Simulation summary

[BEEF-vdW] Rb4Sr8Bi4O19F (Fmmm): theoretical width of the largest electronic gap close to E_F = 1.115 eV, theoretical electronic gap between occupied and empty levels = 0.000 eV
[r2SCAN+SOC] Y₃Zn₂Al₇ (R3̄m), neutral Y vacancy (20-fold site), calculated in a cell of 48 atoms: DOS near E_F (about ±0.4 eV) = 0.300 states/eV per atom
[DFT (PBEsol)] Sr₂Au₂Sb (C2/m), neutral Au self-interstitial, 30-atom cell, μ_i = μ_i(pure element) (remark: doubtful: it relaxed to a cell whose proportions differ from the given one's by over 8%): ΔE_f = 0.7 eV
[r2SCAN+D3(BJ)] Pt₂PdTeSe₅ (Cm): formation energy = -0.4 eV atom⁻¹
[hybrid DFT (HSE06)] Ca2PbSnO6 (P21/c), (010) surface, 8.7 Å film: theoretical band gap = 2.4 eV
[hybrid DFT (HSE06)] Cu2InAlS2Se2 (C2), (100) surface, 13.8 Å film: EA = 3.5 eV
[hybrid DFT (HSE06)] InGa₂AlP₂As₂ (Fmm2): Hill shear modulus = 45.16 GPa, VRH Young's modulus = 113.0 GPa, ΔH_mix relative to Ga₃AlP₂As₂ (Fmm2) and In₃AlP₂As₂ (Fmm2) = 9.325 meV atom⁻¹, ν_VRH = 0.251, Vickers hardness (empirical model) = 6.820 GPa, polycrystalline longitudinal sound velocity = 5.507 km s⁻¹
[DFT (r2SCAN)] Mg₂GeSiN₄ (Pmn2₁), (010) surface plane, d_slab = 11.4 Å: γ_surf = 1.5 J/m²
[HSE12] beta-CoAl, B incorporated on the Al sublattice, with 12.5% boron (remark: doubtful: the k-mesh, or the interpolation on it, may be too coarse): DOS near E_F (about ±0.4 eV) = 0.219 states/eV per atom
[vdW-DF3-opt2] Ba₂CuGa₇ (Cmm2), In incorporated on the Ga sublattice (site 2 of 5), 1 out of 21 (remark: doubtful: it includes the strain energy of another functional's geometry): ΔE_sub = 0.3 eV
[hybrid DFT (HSE06)] NaZrS₂ (R3̄m), (112̄0) surface plane, d_slab = 9.1 Å: DOS near E_F (about ±0.2 eV) = 0.202 states/eV per atom
[DFT (PBEsol)] TiTaAl4 (I-4m2), Sn substituting for Al (next to 8 Al and 4 Ti), 1 in 16: DOS near E_F (about ±0.4 eV) = 0.515 states/eV per atom
[r2SCAN+SOC] SrAg2SbAs (P4/nmm) (remark: doubtful: it includes the strain energy of another functional's geometry): formation energy = -0.5 eV atom⁻¹
[r2SCAN+rVV10] Zr₂NbSi₂ (P4/mbm), W incorporated on the Nb sublattice, 1 out of 6: ΔE_sub = 0.7 eV
[DFT (r2SCAN)] NaNiO2 (Pmmn), (010) surface, 9.0 Å film: EA = 3.9 eV
[DFT-LDA] MgVO₃ (Cmcm), Ti incorporated on the vanadium sublattice, 1 out of 6: net spin magnetisation per cell = 5 μ_B, maximum spin magnetic moment on a single atom = 1.107 μ_B
[r2SCAN+rVV10] V₅Cr (Cmmm), (100) surface plane, d_slab = 10.4 Å: γ_surf = 3.1 J/m²
[rev-vdW-DF2] hexagonal Cr₂N, Al incorporated on the Cr sublattice, 1 out of 18: DOS near E_F (about ±0.4 eV) = 1.031 states/eV per atom
[hybrid DFT (HSE06)] SnSb₃ (R3̄m), (101̄1) surface plane, d_slab = 12.3 Å: workfunction = 4.3 eV
[DFT (PBEsol)] LaCo₂Zn₅, (010) surface slab, ca. 7 Å thick, in the ordered crystal's own setting, outermost Zn sites occupied by Cd: DOS near E_F (about ±0.2 eV) = 0.631 states/eV per atom
[HSE12] alpha-ZrI₂ (P2₁/m), 2D slab, 1-layer-thick film: theoretical band gap = 1.0 eV; vs expt.: bulk ZrI2 (α (β-MoTe2 type), P21/m): band gap 0.1 eV (approximate, electrical)
[DFT (PBEsol)] SrAgTeF (P4/nmm), (100) surface plane, d_slab = 10.7 Å: EA = 2.6 eV
[vdW-DF-cx] Ag3Te2 (P2), In substituting for Ag (10-fold site), 1 in 18: DOS near E_F (about ±0.4 eV) = 0.421 states/eV per atom
[DFT (PBEsol)] Hf₄AlGaN₂ (P2/m): DOS near E_F (about ±0.4 eV) = 0.330 states/eV per atom, ΔH_mix relative to Hf₂GaN (R3̄m) and Hf₂AlN (R3̄m) = 4.156 meV atom⁻¹
[hybrid DFT (HSE06)] CsGaP (Immm), (100) surface, 3.8 Å film: IP = 3.9 eV
[rVV10] Ti₂Mo₂SeTe₇ (P3m1), Bi incorporated on the Te sublattice (site 2 of 7), 1 out of 21: DOS near E_F (about ±0.4 eV) = 0.501 states/eV per atom
[DFT (PBEsol)] PdNiGeSi (Pmc2₁), (010) surface plane, d_slab = 11.8 Å: workfunction = 4.3 eV
[DFT (PBEsol)] WMoCr, (100) surface slab, ca. 9 Å thick, in the ordered crystal's own setting, outermost Cr sites occupied by Mn: net magnetization = 0.2 μ_B/atom
[hybrid DFT (HSE06)] RhPtPd₂Ga₂, (110) surface slab, ca. 7 Å thick, in the ordered crystal's own setting, outermost Ga sites occupied by Al: DOS near E_F (about ±0.2 eV) = 0.374 states/eV per atom
[DFT (PBEsol)] VB (Pnma), (001) surface plane, d_slab = 6.4 Å: DOS near E_F (about ±0.2 eV) = 0.756 states/eV per atom
[DFT (PBEsol)] MgSe₂ (C2/m), (010) surface plane, d_slab = 8.9 Å: EA = 4.8 eV
[hybrid DFT (HSE06)] Ta4V3C7 (R-3m), P substituting for C (site 4 of 4), 4.76% P: DOS near E_F (about ±0.4 eV) = 0.349 states/eV per atom